{"compound": "Sr3Ga2P4", "space_group": "C2/c", "method": "r2SCAN+D3(BJ)", "electron band mass [m_0]": 0.40}
{"compound": "trigonal MgZn3Se3Te", "space_group": "No. 156", "method": "r2SCAN", "electron band mass [m_0]": 0.15}